Computed values

According to rev-vdW-DF2, Cl2* → 2 Cl* on the Si-terminated (10-12) surface of NbSi2 (remark: this method missed its lab check; no saddle, as the path falls straight to the products; a reactant or product has no intact minimum) has an energy of the proposed path's top relative to the gas-phase reactant of -0.70 eV.

At the a collision-limit estimate on ωB97M-V//PBE0-D3(BJ) level, the gas-phase reaction TaO(NMe2)3 → TaO(NMe2)2 + NMe2 (remark: not checked against measurements) shows a log10 of an upper bound on the high-pressure rate constant in s⁻¹ (200 °C) of -21.8, a log10 of an upper bound on the high-pressure rate constant in s⁻¹ (300 °C) of -14.5 and a log10 of an upper bound on the high-pressure rate constant in s⁻¹ (400 °C) of -9.4.

At the HSE06 on r2SCAN+rVV10 geometries level, wurtzite GaN doped with 8.33% Y on the cation sites ((0001) film at -2% biaxial strain, one quasi-random Ga44Y4N48 cell, uniform polarization reversal through the layered hexagonal structure) (remark: not checked against measurements) shows a switching barrier of 579.3 meV per formula unit.

According to r2SCAN-D4/SMD//B3LYP-D4 with no outer waters and a literature proton hydration energy, the acid dissociation [Ga(C2H6O7P2)(H2O)4]⁺ ⇌ [Ga(C2H6O7P2)(OH)(H2O)3] + H⁺ in water (ligand, in any protonation state: 1-hydroxyethane-1,1-diphosphonate) (remark: the same calculation in ωB97M-V/SMD missed its lab check; the method's mean absolute error on like measurements is 4.0 log units) has a pKa at 25 °C of 1.6.